First-principles data

HgMo(SO₄)₂ (No. 148) was studied in r2SCAN+U shifted to the HSE06 gap, where its index of refraction at 589 nm for light polarized perpendicular to the c-axis equals 1.58 and its refractive index nc at 589 nm equals 1.62.
BiGaAl2S6 (C2/c) was studied in r2SCAN shifted to the HSE06 gap + SOC, where its index of refraction at 589 nm along a principal axis tilted 12° from a equals 2.57, its real part of the refractive index for E ∥ b at 589 nm equals 2.66 and its index of refraction at 589 nm for light polarized 10° from the c-axis equals 2.86.